Calculated properties

Crystal	Space group	Theory	Shortest Hf–Pd bond length [Å]	Shortest Zr–Pd bond length [Å]
HfZrPd	I4mm	r2SCAN meta-GGA	2.84	2.94